Calculated properties

* Si(100)-2×1 with the dangling bond of every dimer atom saturated by one H, etch step (*Si)2(*SiH)Si• + SF6(g) → (*Si)2(*SiH)SiF + SF5(g) (the dangling bond taking F from SF6), periodic slab with a lateral area of 1.18 nm²: transition-state theory on HSE06-D3(BJ)//r2SCAN+rVV10 with a ωB97M-V cluster correction (remark: r2SCAN+rVV10 missed its lab check on barriers; semilocal DFT tends to lower or remove radicals' barriers) log10 of the rate of crossing the barrier in s⁻¹ (from the gas at 1 Torr, per free site, 25 °C) -5.1, log10 of the rate of crossing the barrier in s⁻¹ (from the gas at 1 Torr, per free site, 250 °C) -1.3, log10 of the rate of crossing the barrier in s⁻¹ (from the gas at 1 Torr, per free site, 600 °C) 1.0, log10 of the rate constant of crossing the barrier in s⁻¹ (from the adsorbed state, 25 °C) 2.0, log10 of the rate constant of crossing the barrier in s⁻¹ (from the adsorbed state, 250 °C) 7.0
* amorphous indium-zinc oxide (2:1 In:Zn), Zn atom (bonded to 4 O; 2.77 Å from the defect) at interstitial H (charge -1; as a hydroxyl; nearest metals Zn at 2.4 Å, In at 2.6 Å, In at 2.7 Å, Zn at 2.8 Å and In at 2.9 Å): r2SCAN meta-GGA (remark: not checked against measurements; a learned potential made the glass; it may ionize in a larger cell; metals trap two of the electrons, and in HSE06 such forms are almost never as stable as charge +1; includes a lasting rearrangement of the glass; without the cell's charged background, about 0.2 eV higher per unit of positive charge; with the core hole its sign may differ) initial-state Zn 1s binding-energy shift (relative to its element's mean in the defect-free film) 0.27 eV, initial-state Zn 1s binding-energy shift (relative to the same atom without the defect) 0.26 eV
* amorphous Ti45Al30O25, melt-quenched, atoms at rest: r2SCAN + Kubo-Greenwood on PBEsol geometries (remark: this method missed its lab check on glasses; a learned potential made the glass) residual resistivity 247 μΩ cm
* amorphous In-Zn oxide (In:Zn = 1:1), O atom (of a hydroxyl; neighbours Zn at 1.99 Å (which has 4 O), Zn at 2.02 Å (5 O), Zn at 2.08 Å (4 O); H at 0.985 Å; 0.99 Å from the defect) at interstitial H (charge -1; as a hydroxyl; nearest metals In at 2.2 Å, Zn at 2.3 Å, Zn at 2.3 Å, Zn at 2.5 Å and Zn at 2.8 Å): HSE06 on r2SCAN geometries (remark: such values missed their lab check; a learned potential made the glass; it may ionize in a larger cell; metals trap two of the electrons, and in HSE06 such forms are almost never as stable as charge +1) quadrupole coupling C_Q of ¹⁷O -5.02 MHz, field-gradient asymmetry η 0.31
* (010) surface of fluorinated β-Ga2O3, 11.6 F atoms/nm², ligand transfer F* + Htfac → tfac* + HF (tfac = trifluoroacetylacetonate), which hands tfac to a top Ga atom (originally bonded to 3 F and 2 O), lateral cell area of 1.37 nm²: rev-vdW-DF2//r2SCAN+rVV10 (remark: not checked against measurements; the surface is metastable, as it has a lower form) adsorption energy before reaction (negative if bound) -1.42 eV, reaction energy (from the separated reactants to the separated products) -0.45 eV, reaction energy (from the separated reactants to the separated products, in the surface's lowest form found) -0.59 eV
* CH3C(O)CHC(CH2)O* scission to CH3C(O)CHCCH2* + O* on Si-terminated PtSi (011) (axis convention b < a < c) precovered by 15.8 Si nm⁻², simulation cell of 1.58 nm² in the surface plane: rev-vdW-DF2 (remark: this method missed its lab check on clean surfaces' barriers; the surface itself rearranges; the layer rearranges into a higher form than its reference, and a lower one may exist; the search may have missed a lower arrangement of the layer; the barrier may be too low, as DFT didn't follow the whole path) activation barrier from the adsorbed reactant 0.65 eV, reverse activation barrier from the separately adsorbed products 1.40 eV
* cubic In2O3, pair made of a hafnium dopant on an indium site and an indium vacancy, charge -1, spin 1/2, on the In site with 6 O at a mean 2.18 Å and the In site with 6 O at a mean 2.19 Å, about C1 symmetry, nucleus: Hf with 6 O at 1.97 to 2.24 Å, part of the defect, 5.39 Å from the atom with the most spin: r2SCAN on HSE06 geometries (remark: this charge is never the stable one) net spin on the atom (in its Voronoi cell) 0.000 electrons
* amorphous oxide with a metal composition of In:Ga:Zn = 2:1:2, Ga atom (bonded to 4 O; to 5 O without the defect; 2.07 Å from the defect) at an O vacancy (charge +2; the missing O was bonded to 1 In, 1 Ga and 2 Zn; nearest metals Ga at 2.1 Å, Zn at 2.4 Å, In at 2.6 Å, Zn at 2.8 Å and In at 3.1 Å): HSE06 on r2SCAN geometries (remark: such values missed their lab check; a learned potential made the glass; includes a lasting rearrangement of the glass) quadrupole coupling C_Q of ⁷¹Ga 26.6 MHz
* solid FeTi2(OiPr)9Cl, molecular crystal, space group P-1, 2 formula units per primitive cell, an ordered model of a disordered crystal: rev-vdW-DF2 (remark: this method missed its lab check on differences between like compounds; this functional's sublimation energies depend on the pseudopotentials) static sublimation energy (no vibrations) 172.2 kJ/mol, sublimation enthalpy at 298 K (estimated as the static energy minus 2RT) 167.3 kJ/mol, energy to separate the crystal into unrelaxed molecules 180.2 kJ/mol, energy change of a free molecule on relaxing from its shape in the crystal -8.0 kJ/mol
* gas-phase oxidative addition NbHCp2 + HI → NbH2Cp2I: ωB97M-V on a saddle from the learned potential OrbMol-v2 (remark: not checked against measurements; DFT didn't confirm this saddle) transition-state electronic energy relative to the separated reactants (triplet path) 118.7 kJ/mol
* amorphous indium-gallium oxide (1:2 In:Ga), O atom (bonded to 2 In and 1 Ga at 1.87 to 2.15 Å), non-defective cell, melt-quench realization 6: LAK on r2SCAN geometries (remark: such values missed their lab check; a learned potential made the glass) quadrupole coupling C_Q of ¹⁷O 3.74 MHz
* tellurium-doped InSb (F-43m) with a dopant concentration of 4.5×10²⁰ atoms/cm³ (3.12% of the antimony replaced), ordered neutral dopants, r2SCAN+rVV10 lattice parameters of the pristine host, spin-orbit coupling neglected: TASK on r2SCAN geometries (remark: the same calculation in HSE06 missed its lab check; the sampled k-points may miss some valleys) rise of the absorption edge (undoped host with as many electrons in jellium) 1.076 eV, optical effective mass (undoped host with as many electrons in jellium) 0.191 m_e, unscreened plasma energy (undoped host with as many electrons in jellium) 1.80 eV
* La-doped antipolar orthorhombic Pbca Hf0.5Zr0.5O2 with 12.5% La on the cation sites and 3.12% charge-compensating O vacancies on the O sites, coherent with the (001) plane of the polar phase at 0% biaxial strain, in its own most stable orientation, one SQS supercell (Hf14Zr14La4O62): r2SCAN+rVV10 effective coordination number of La 7.1, mean bond length of La 2.426 Å, effective coordination number of Hf 6.6, mean bond length of Hf 2.132 Å, effective coordination number of Zr 6.5, mean bond length of Zr 2.143 Å
* reaction Zr(MeCp)2* + H* → Zr(MeCp)* + MeCpH* on Si-terminated ZrSi2(021) (axes c < a < b), MeCpH: 1-methylcyclopentadiene: harmonic transition-state theory on optB88-vdW//rev-vdW-DF2 (remark: the same calculation in rev-vdW-DF2 missed its lab check on barriers; the saddle is only one stage's, and another may be higher; DFT didn't follow the whole path) log10 of the forward rate constant in s⁻¹ (200 °C, per site at unit coverages) -8.9, log10 of the forward rate constant in s⁻¹ (300 °C, per site at unit coverages) -5.0, log10 of the forward rate constant in s⁻¹ (400 °C, per site at unit coverages) -2.3, log10 of the backward rate constant in s⁻¹ (300 °C, per site at unit coverages) -4.5
* Ge(100)-2×1 with the dangling bond of every dimer atom saturated by one F, etch step (*Ge)GeF3 + H2O(g) → *GeH + GeF3(OH)(g) (H2O breaking the last Ge-Ge back bond; once the site has reacted with 2 F2), periodic slab with a lateral area of 1.28 nm²: HSE06-D3(BJ)//r2SCAN+rVV10 with a ωB97M-V cluster correction (remark: not checked against measurements; may include the relief of strain in an etched pit; other bonds change too) reaction energy (from the separated reactants to the separated products) 0.45 eV, reaction energy (from the separated reactants to the adsorbed products, before desorption) -0.20 eV, desorption energy of the gaseous product 0.65 eV
* gas-phase abstraction Ru(MeCp)2 + H → Ru(cyclo[C(CH2)CHCHCHCH])(MeCp) + H2: r2SCAN-D4//ωB97X-D3(BJ) (remark: the same calculation in ωB97M-V missed its lab check on activation energies) activation enthalpy at 298 K (from separated reactants, doublet path) 1.6 kJ/mol
* aqueous-phase reaction of H2O with Si(SiH3)(OH)2-SiH3 (Si cluster model) that breaks the Si-Si bond, no explicit water beyond the model, etchant concentration 1 mol·L⁻¹, direct mechanism, no adduct formed: LC-ωPBE-D3(BJ)/SMD//B3LYP-D4 (remark: this method missed its lab check; the change with temperature is unreliable) log10 of the Eyring rate per bond in s⁻¹ (80 °C, in pure water) -10.4, log10 of the Eyring rate per bond in s⁻¹ (160 °C, in pure water) -6.9
* ordered In0.25Al0.75As (#215), bismuth dopant on an aluminum site, chemically ordered alloy: DD-RSH-CAM highest stable charge 2 e, lowest stable charge 0.00 e
* dissociation of adsorbed Ir(cyclo[CH2CH2CHCHCH2CHCHCH]) into Ir* and cyclo[CH2CH2CHCHCH2CHCHCH]* on Ir(100): rev-vdW-DF2 (remark: DFT didn't follow the whole path) Ir-C distance in the transition state (breaking bond) 2.09 Å, magnitude of the transition state's imaginary frequency (rigid slab) 55 cm-1, net Bader charge on the adsorbate in the transition state -0.01 e, zero-point correction to the forward barrier -0.10 eV
* gaseous Pd(NH2)(hfac)⁻, doublet, anion of: amido(hexafluoroacetylacetonato)palladium: ωB97X-D3(BJ) Pd-N distance 2.004 Å, shortest Pd-O distance (center to ligand) 2.178 Å, longest Pd-O distance (center to ligand) 2.386 Å, smallest N-Pd-O angle 112 degrees, largest N-Pd-O angle 166 degrees, O-Pd-O angle 82 degrees
* a shorted capacitor of polar (Pca21) HfO2 (001) between N-ended TiN(111) electrodes, 8 cation planes thick, rock-salt TiN strained to fit the film, abrupt single-domain model, polarization counted from cubic fluorite: r2SCAN+rVV10 (remark: not checked against measurements) lower principal strain of the electrode to fit the film (positive if tensile) 0.7 %, higher principal strain of the electrode to fit the film (positive if tensile) 1.0 %
* Ru(0001) with no preadsorbed species, band of the skeletal bend at C bonded to O and Ru (mixed with the skeletal bend at Ru bonded to C and 9 Ru; 2 modes per cell) at the reacting site before the step W(CO)5* → W(CO)4* + CO* (earlier: W(CO)6 dissociates at its bond to CO), lateral cell size 1.0 nm²: r2SCAN+rVV10 (remark: such values missed their lab check in r2SCAN+rVV10) harmonic wavenumber (intensity-weighted mean) 434 cm-1
* Rh(111)-supported Ti5 cluster, most stable structure located, not reacted with the substrate: RPBE (remark: the same calculation in r2SCAN+rVV10 missed its lab check; a larger cell may hold a lower, longer shape; rests on an intact structure that is metastable against reacting with the surface) energy to split into adsorbed clusters of 3 and 2 atoms -0.96 eV
* gaseous S3, name: trisulfur: binary-encounter-Bethe (BEB) theory on Hartree-Fock orbitals with an ωB97M-V threshold (remark: not checked against measurements) total electron-impact ionization cross section at 10 eV 0.140 Å², total electron-impact ionization cross section at 12 eV 1.26 Å², total electron-impact ionization cross section at 15 eV 2.79 Å²
* freestanding ZrO2 membrane with (112) faces and 8 cation layers, derived from the tetragonal P42/nmc polymorph, indexed to lattice parameters 3.6, 3.6 and 5.2 Å, peroxo groups on both faces, from 3 added O per 37 Å² cell on each: one-shot HSE06 on r2SCAN+rVV10 orbitals and geometries (remark: not checked against measurements; the bare film is only metastable) energy change from the bare film (per O added as a peroxide, taking up O2, negative if favorable) 0.489 eV, change in ionisation energy from the bare film (from the bulk band edge, mean of both faces) 1.62 eV
* WC (P-6m2), interstitial He, most stable site, He next to 3 W and 6 C, He taken from He gas: RPBE on rescaled r2SCAN geometries (remark: not checked against measurements) solution energy (without zero-point energy) 5.66 eV, solution energy (with zero-point energy from r2SCAN) 5.80 eV
* chromium-doped wurtzite GaN (8.33% of cation sites), zero pressure, single Ga44Cr4N48 SQS realization, uniform (no nucleation or domain walls) switching through the layered hexagonal structure: HSE06 on r2SCAN+rVV10 geometries (remark: not checked against measurements) switching barrier 403.5 meV per formula unit
* a shorted capacitor of wurtzite Al0.67Sc0.33N (0001) between Al(111) electrodes, 8 cation planes thick, ordered alloy with zigzag chains of the rarer cation, fcc Al strained to fit the film, abrupt single-domain model, polarized from bottom to top, with one N moved from the film's outermost layer into the electrode at the bottom interface, one per 55 Å², neutral cell: LDA on r2SCAN+rVV10 geometries (remark: not checked against measurements; an electrode reconstructed) energy to move that N into the electrode 1.67 eV
* vitreous GeS2, reaction S-S + NH3 → S-NH2 + H-S of one molecule with one S-S bond, one 2.06 Å bond taken as representative, with the attacked S bonded to 1 S and 1 Ge and the leaving S bonded to 1 S and 1 Ge at an angle of 94° to the bond: r2SCAN+rVV10 (remark: not checked against measurements; a learned potential made the glass; other bonds change too; includes a lasting rearrangement of the glass) energy of the molecule beside the bond before it reacts (relative to the free gas and the empty glass) -0.33 eV
* Ni1 Si2 (#225), vacancy-assisted yttrium migration, on the Ni sublattice, in a pair with one Ni vacancy: PBEsol on r2SCAN geometries (remark: not checked against measurements; activation energies built on it missed their lab check) migration barrier (in all three dimensions) 3.30 eV, top of the highest hop in which the guest moves (above the lowest guest-vacancy pair) 3.18 eV
* Si dangling bond backed by Si_2O, with added SH, in the interface region of HfO2 on a Si(001) substrate, in the silicon layer, 0.6 Å away from interface 2 with HfO2, bottom (001) face: HSE06 hybrid DFT (remark: one site in one model; the site was built around H, so may be tight; a lower structure may be missing; the passivant also bonds to other atoms; not checked against measurements) passivation reaction energy (negative if exothermic) exchanging atoms with orthorhombic S8 and H2 molecules (Fermi level at mid-gap of Si) -1.86 eV, passivation reaction energy (negative if exothermic) from H2S, releasing 1/2 H2 (Fermi level at mid-gap of Si) -1.43 eV
* BN (F-43m), C on B's site next to a vacancy of N, charge +1, spin 1/2, about C3v symmetry, nucleus: N with 1 C at 1.47 Å and 3 B at 1.58 to 1.59 Å, 1.47 Å from the atom with the most spin, mean of 3 alike: r2SCAN on HSE06 geometries quadrupole coupling eQVzz/h of ¹⁴N 2.41 MHz, net spin on the atom (in its Voronoi cell) 0.019 electrons